At the r2SCAN+rVV10 shifted to the HSE06 gap level, Rb2ReBr4F2 (space group C2/m, no. 12) shows an onset of direct absorption at 1 per μm of 2.88 eV, a computed onset above band gap of 0.13 eV, an onset of direct absorption at 10 per μm of 3.36 eV, a direct absorption at 589 nm of 0.00 per μm and an efficiency of an ideal solar cell 0.5 μm thick by direct absorption of 3.0 %.